At the DFT (r2SCAN) level, Cu2O3 (Cmmm) shows a real permittivity ε′ at 633 nm of 0.70 and an Im(ε) at 633 nm of 14.